Computed values

Task: estimate the r2SCANh result for MnZrO3 (R3c).
Answer: magnetic moment per atom 0.0 μB/atom